DFT results

Formula; Symmetry; Theory; Result
Sc2Ni2Sn; P4/mbm; r²SCAN; electron group velocity at the Fermi surface 4.18 10⁵ m/s
Zr2PtGa2; P4/mbm, #127; r²SCAN; net magnetization 0.0 μB per atom
Ag2VO2(AsO4); P-1; r2SCAN+rVV10; "density 5.72 g/cm3; signed distance to the hull of all other phases (positive above) 6 meV per atom; cohesive energy (E_coh) 4.60 eV per atom"
CaMg2N2 (calcium magnesium nitride); P-3m1, #164; an independent-particle absorption spectrum (r2SCAN, shifted to HSE06's gap); "electronic contribution to the relative permittivity at the independent-particle level 4.85; long-wavelength birefringence in the independent-particle approximation 0.085; independent-particle refractive index in the long-wavelength limit 2.20; Abbe number 15.1; spread of the absorption onset energy E_onset between polarisations 0.08 eV; calculated absorption onset relative to the band gap 0.05 eV"